Computed values

Compound & Symmetry & Method & Result \\
\hline
SrNpBr$_{6}$ & R-3, No. 148 & r2SCAN+U & principal component of the electric field gradient at the strontium site -0.011 ×10²¹ V/m²; EFG asymmetry (Sr) 0.00; magnitude of the Sr quadrupole coupling constant 0.079 MHz; maximum strontium nuclear quadrupole resonance (NQR) frequency 0.013 MHz; principal component of the electric field gradient at the bromine site 13.9 ×10²¹ V/m²; EFG asymmetry (Br) 0.34 \\
NaPdPS$_{4}$ & I4/mcm, No. 140 & r2SCAN meta-GGA & hole effective mass m$_{h}$* in the (001) plane 1.9 m0; hole mass parallel to the c-axis 1.2 m0 \\